Computed values

Crystal, Space group, Method, Static dielectric constant, expt.
Sr2AlNbO6, I4/m, GGA-PBEsol, 27.1, "Sr(Al0.5Nb0.5)O3 (alloy, cubic perovskite): static permittivity 18 (approximate)"